We ran harmonic transition-state theory on r2SCAN+rVV10//rev-vdW-DF2 on the reaction C2H6* → 2 CH3* on Mo/Si-terminated tetragonal MoSi2(110) (remark: the same calculation in rev-vdW-DF2 missed its lab check on barriers) and found that its base-10 logarithm of the forward reaction rate constant in s⁻¹ at 200 °C is -17.1, its base-10 logarithm of the forward reaction rate constant in s⁻¹ at 300 °C is -12.0, its base-10 logarithm of the forward reaction rate constant in s⁻¹ at 400 °C is -8.4, its log10 of the reverse rate constant in s⁻¹ at 300 °C, per site at unit coverages is -6.9 and its log10 of the reaction probability per gas-surface collision at 300 °C is -23.3.
When the reaction BH2OC(CH3)(CHC(CH3)(O))* → acac* + BH2* on Ru(0001) (acac: acetylacetonate) is calculated with harmonic transition-state theory on rev-vdW-DF2 (remark: this method missed its lab check on barriers; a lower, chelated state may have been missed), the base-10 logarithm of the forward reaction rate constant in s⁻¹ at 200 °C is 2.7, the base-10 logarithm of the forward reaction rate constant in s⁻¹ at 300 °C is 4.5 and the base-10 logarithm of the forward reaction rate constant in s⁻¹ at 400 °C is 5.8.
We ran harmonic transition-state theory on optB88-vdW//rev-vdW-DF2 on the reaction ZrI* + H* → Zr* + HI* on Al-terminated D023-ZrAl3(110) (remark: the same calculation in rev-vdW-DF2 missed its lab check on barriers; no saddle was found on the path) and found that its log10 of the forward rate constant in s⁻¹ at 200 °C, per site at unit coverages is -13.6, its log10 of the forward rate constant in s⁻¹ at 300 °C, per site at unit coverages is -8.6, its log10 of the forward rate constant in s⁻¹ at 400 °C, per site at unit coverages is -5.2 and its log10 of the reverse rate constant in s⁻¹ at 300 °C, per site at unit coverages is 12.9.
We ran harmonic transition-state theory on RPBE//rev-vdW-DF2 on Si₂H₆* dissociation into SiH₃SiH₂* + H* on the Rh(211) surface at an acac coverage of 1.7 nm⁻² (1.78 nm² cell, acac: acetylacetonate) (remark: it may split as it lands; only an estimate, as no saddle converged; the reactant is unbound in this method, so this means little) and found that its base-10 logarithm of the forward reaction rate constant in s⁻¹ at 200 °C is -10.4, its base-10 logarithm of the forward reaction rate constant in s⁻¹ at 300 °C is -6.5 and its base-10 logarithm of the forward reaction rate constant in s⁻¹ at 400 °C is -3.8.
We ran harmonic transition-state theory on optB88-vdW//rev-vdW-DF2 on decomposition of adsorbed CH₂CO to adsorbed CH₂ and adsorbed CO on Al/Ru-terminated RuAl(110) (remark: the same calculation in rev-vdW-DF2 missed its lab check on barriers; the saddle is mainly another motion than the bond's breaking) and found that its base-10 logarithm of the forward reaction rate constant in s⁻¹ at 200 °C is 6.5, its base-10 logarithm of the forward reaction rate constant in s⁻¹ at 300 °C is 7.7, its base-10 logarithm of the forward reaction rate constant in s⁻¹ at 400 °C is 8.5, its log10 of the reverse rate constant in s⁻¹ at 300 °C, per site at unit coverages is 0.5 and its log10 of the reaction probability per gas-surface collision at 300 °C is 0.0.
When the reaction SiI₃OCH(CH₂N(CH₃)₂)(CH₃)* → SiI₂OCH(CH₂N(CH₃)₂)(CH₃)* + I* on Ni/Si-terminated NiSi(010) (axes b < a < c) is calculated with harmonic transition-state theory on optB88-vdW//rev-vdW-DF2 (remark: the same calculation in rev-vdW-DF2 missed its lab check on barriers; the surface itself rearranges; it probably has a faster way to split), the base-10 logarithm of the forward reaction rate constant in s⁻¹ at 200 °C is 11.3, the base-10 logarithm of the forward reaction rate constant in s⁻¹ at 300 °C is 11.5, the base-10 logarithm of the forward reaction rate constant in s⁻¹ at 400 °C is 11.7 and the log10 of the reverse rate constant in s⁻¹ at 300 °C, per site at unit coverages is -3.0.
We ran harmonic transition-state theory on rev-vdW-DF2 on C₂H₅* dissociation to CH₃CH* + H* at the (100) surface of iridium (remark: this method missed its lab check on barriers) and found that its base-10 logarithm of the forward reaction rate constant in s⁻¹ at 200 °C is 12.3, its base-10 logarithm of the forward reaction rate constant in s⁻¹ at 300 °C is 12.4, its base-10 logarithm of the forward reaction rate constant in s⁻¹ at 400 °C is 12.4 and its log10 of the reverse rate constant in s⁻¹ at 300 °C, per site at unit coverages is 7.5.
We ran harmonic transition-state theory on r2SCAN+rVV10//rev-vdW-DF2 on CH₃(ads) → CH₂(ads) + H(ads) on Si-terminated Mo₅Si₃(110) (remark: the same calculation in rev-vdW-DF2 missed its lab check on barriers; the barrier may be too low, as DFT didn't follow the whole path) and found that its base-10 logarithm of the forward reaction rate constant in s⁻¹ at 200 °C is 3.8, its base-10 logarithm of the forward reaction rate constant in s⁻¹ at 300 °C is 5.4, its base-10 logarithm of the forward reaction rate constant in s⁻¹ at 400 °C is 6.6 and its log10 of the reverse rate constant in s⁻¹ at 300 °C, per site at unit coverages is 4.2.
When the reaction N2H4* → 2 NH2* on Mo(321) precovered with 6.3 I per nm² (1.11 nm² cell) is calculated with harmonic transition-state theory on RPBE//rev-vdW-DF2 (remark: the barrier may be too high, as the path starts above the reactants' lowest state), the base-10 logarithm of the forward reaction rate constant in s⁻¹ at 200 °C is 3.5, the base-10 logarithm of the forward reaction rate constant in s⁻¹ at 300 °C is 5.2, the base-10 logarithm of the forward reaction rate constant in s⁻¹ at 400 °C is 6.5 and the log10 of the reverse rate constant in s⁻¹ at 300 °C, per site at unit coverages is -18.3.
We ran harmonic transition-state theory on optB88-vdW//rev-vdW-DF2 on the reaction AlH(dmap)* → Al(dmap)* + H* on Al/Cu-terminated η2-CuAl(001) (axes b < c < a) (dmap: 1-dimethylamino-2-propoxide) (remark: the same calculation in rev-vdW-DF2 missed its lab check on barriers) and found that its base-10 logarithm of the forward reaction rate constant in s⁻¹ at 200 °C is 5.9, its base-10 logarithm of the forward reaction rate constant in s⁻¹ at 300 °C is 7.2, its base-10 logarithm of the forward reaction rate constant in s⁻¹ at 400 °C is 8.1 and its log10 of the reverse rate constant in s⁻¹ at 300 °C, per site at unit coverages is 9.1.
We ran harmonic transition-state theory on rev-vdW-DF2 on the surface reaction NiCl₂(ads) → NiCl(ads) + Cl(ads) on Al/Ni-terminated NiAl(110) initially covered with C₂H₅ at 5.3 per nm² (0.94 nm² surface supercell) (remark: this method missed its lab check on clean surfaces' barriers; the layer rearranges into a lower form than its reference; the layer has a lower arrangement that the search missed; the saddle has no imaginary mode on a rigid slab; counts from the reactant's rearranged layer; the top may be too high, as its layer is in a higher form than the reactant's) and found that its base-10 logarithm of the forward reaction rate constant in s⁻¹ at 200 °C is 8.9, its base-10 logarithm of the forward reaction rate constant in s⁻¹ at 300 °C is 9.6 and its base-10 logarithm of the forward reaction rate constant in s⁻¹ at 400 °C is 10.1.
When Si₂H₆* ⟶ SiH₃SiH₂* + H* on a 3.4 nm⁻² EtCp-precovered, Si-terminated CoSi₂(111) surface (1.49 nm² surface supercell) is calculated with harmonic transition-state theory on optB88-vdW//rev-vdW-DF2 (remark: the same calculation in rev-vdW-DF2 missed its lab check on clean surfaces' barriers; the layer has a lower arrangement that the search missed; the barrier may be too high, as the path starts above the reactants' lowest state; a lower path may have been missed), the base-10 logarithm of the forward reaction rate constant in s⁻¹ at 200 °C is -15.2, the base-10 logarithm of the forward reaction rate constant in s⁻¹ at 300 °C is -10.6, the base-10 logarithm of the forward reaction rate constant in s⁻¹ at 400 °C is -7.3 and the base-10 logarithm of the reaction probability per incident gas molecule at 300 °C, if not blocked by the layer is -21.5.